Simulation summary

Rb₃LaO₃ (C2/m, monoclinic) by r2SCAN+rVV10 -> magnetic moment 0.00 μB per atom
PtIn₂O₄ (P2₁/c, monoclinic) by r2SCAN+rVV10 -> magnetic moment 0.00 μB per atom